1. PbGe$_{0.75}$Zr$_{0.25}$O$_3$/PbTiO$_3$ heterojunction, strained to PbTiO$_3$ (001): a dielectric-dependent hybrid+SOC valence band offset (PbGe0.75Zr0.25O3 relative to PbTiO3) -0.355 eV, theoretical band gap of PbGe0.75Zr0.25O3 3.226 eV, theoretical band gap of PbTiO$_3$ 2.467 eV
2. Pt$_2$Si/GaN(10-10) Schottky junction: r2SCAN interfacial energy 1.20 J/m2
3. PbZrO$_3$/SrGe$_{0.5}$Hf$_{0.5}$O$_3$ heterojunction, strained to PrScO$_3$ (001): a dielectric-dependent hybrid+SOC (remark: this method failed a lab check: barrier for electrons) conduction band offset (SrGe0.5Hf0.5O3 relative to PbZrO3) 2.183 eV
4. Te replacing As at the interface between Al$_{0.25}$Ga$_{0.75}$As and the GaAs(001) substrate, sheet concentration of 1.56×10¹⁴ atoms/cm²: r2SCAN energy for As-site substitution in the GaAs interior with respect to the main interfacial site 0.00 eV, energy with respect to the principal interfacial site when replacing As in the eighth atomic plane of GaAs 0.00 eV, E(As site, 4th atomic layer of GaAs) − E(main interface site) 0.00 eV, substitutional impurity energy on the arsenic site in the second atomic plane of GaAs, referenced to the principal interface site 0.00 eV, energy on the As site in the first atomic layer of Al$_{0.25}$Ga$_{0.75}$As relative to the main interface site 0.02 eV, energy for As-site substitution in the Al$_{0.25}$Ga$_{0.75}$As interior with respect to the main interfacial site 0.01 eV